Calculated properties

Within PBE, γ-ZrH (P42/mmc) (at 12 GPa) is found to have a density of electronic states g(E) within roughly 0.2 eV on either side of the Fermi level of 0.503 states/eV per atom and a mean Fermi velocity ⟨v_F⟩ of 3.921 10⁵ m/s.
diamond (carbon) (uniaxial [001] strain of -3%, laterally clamped) was studied in LDA, where its wavenumber of the lowest-lying optical phonon at the Brillouin zone centre (negative if imaginary) equals 1359 cm⁻¹.
MnFeCo3Ni3 (P-4m2) was studied in SevenNet-l3i5 (machine-learned potential), where its mean atomic volume equals 11.0 Å^3/atom.
Ga2NP (P-6m2) was studied in LDA (remark: doubtful), where its density of electronic states g(E) within roughly 0.2 eV on either side of the Fermi level equals 0.097 states/eV per atom.
CuIn (R-3m) was studied in LDA, where its density of electronic states g(E) within roughly 0.2 eV on either side of the Fermi level equals 0.348 states/eV per atom and its mean Fermi velocity ⟨v_F⟩ equals 12.29 10⁵ m/s.
Within PBEsol, ZrSi2O6 (C222) (in the GeSi2O6 lattice) is found to have a computed smallest valence-to-conduction band gap at the same k-point of 4.627 eV.
Within r²SCAN, NbTi3O8 (Pmm2) is found to have a largest Ti–ligand distance in the first coordination shell of 2.037 Å.
niccolite (nickel monoarsenide) was studied in PBEsol, where its density equals 7.978 g/cm3, its ⟨d_NN⟩ equals 2.420 Å, its unit-cell edge length a equals 3.601 Å, its unit-cell edge length c equals 4.952 Å and its Ni-site bond length averaged over the 8 nearest neighbours equals 2.434 Å. Experimentally, it has a density of 7.78 g/cm³ (nickeline, from specific gravity) and a = 3.618, c = 5.034 Å (niccolite, 298 K, X-ray diffraction).
NbCo2 (P-3m1) was studied in PBE, where its formation energy per atom equals 0.25 eV per atom. As measured, NbCo2 (Fd-3m) has a formation enthalpy of -13.7 kcal/mol (298 K).
ordered Hf0.25Ti0.75O2 (C2/m) (-1.6% [001] uniaxial strain) was studied in PBE, where its hole effective mass (harmonic mean over directions) equals 3.041 m_e, its energy difference ΔE with respect to the unstrained lattice equals 1.329 meV atom⁻¹ and its uniaxial stress (tension positive) equals -2.298 GPa.
Ir3Co (Cmmm) was studied in PBE, where its magnetization M equals 0.00 μB/atom.
Within revTPSS, Mg5Hg3 (P63/mcm) (+1.5% shear strain between [1-100] and [11-20]) is found to have a computed band gap of 0.00 eV. Experimentally, unstrained Mg5Hg3 (hP16 (Mn5Si3 type), P63/mcm) has a band gap of 0 eV (a metal, no gap).
PbV2F8 (I4/mmm) was studied in PBE+U, where its magnetization M equals 0.36 μB/atom.
Within PBEsol, InCoAu2Sn2 (Immm) (remark: without LO-TO splitting) is found to have a highest Γ-point phonon frequency of 200 cm⁻¹.
ordered Cs0.5Rb0.5I (P4/mmm) was studied in PBE+D3(BJ) (remark: without LO-TO splitting), where its highest Γ-point phonon frequency equals 76 cm⁻¹.
Within PBEsol, a two-dimensional (2D) nanosheet of SnSSe is found to have a ⟨d_NN⟩ of 2.656 Å, a height difference Δz between the highest and lowest atoms of 3.438 Å, a unit-cell edge length a of 3.646 Å, a b of 6.313 Å and a Sn-site bond length averaged over the 6 nearest neighbours of 2.679 Å.